Calculated properties

With HSE06, we obtain for Mn5O13Sr5 (P4/m, #83) a formation energy of -2.4 eV per atom.
Calculations on ZrSb12O20 (I23) with r2SCAN yield a formation energy of -1.5 eV per atom.
With r2SCAN, we obtain for Cr2S4Ti (C2/m, #12) a formation energy of -1.2 eV per atom.
With r2SCAN, we obtain for Cs4KHg3F12 (Im-3m) a formation energy of -2.3 eV per atom.
Calculations on Hg2CdTe2Se (Imm2) with r2SCAN yield a formation energy of -0.4 eV per atom.
Calculations on AgGaHg2Se4 (I-42m, #121) with r²SCANh yield a formation energy of -0.4 eV per atom.
With r2SCAN, we obtain for Si2BP (I-42d) a formation energy of -0.2 eV per atom.
With r²SCAN+rVV10, we obtain for AgBiTe2 (R-3m) a formation energy of -0.2 eV per atom.
With r2SCAN, we obtain for LaRuSi2 (P21/m) a formation energy of -0.9 eV per atom.
With r2SCAN, we obtain for Al4Ga2O9 (C2/m, #12) a formation energy of -2.9 eV per atom.
With r2SCAN, we obtain for F2SSr2 (P-3m1, #164) a formation energy of -3.5 eV per atom.
With HSE06+D3, we obtain for defect chalcopyrite CdGa2Te4 a formation energy of -0.4 eV per atom.
With rev-vdW-DF2, we obtain for 3R-NbSe2 a formation energy of -0.9 eV per atom.
Calculations on Hf2LuN (Cmmm, #65) with r2SCAN yield a formation energy of -1.0 eV per atom.
With r2SCAN, we obtain for InSc (P4/mmm, #123) a formation energy of -0.6 eV per atom.
Calculations on SSb2Se2 (Pnma, #62) with r²SCAN+rVV10 yield a formation energy of -0.3 eV per atom.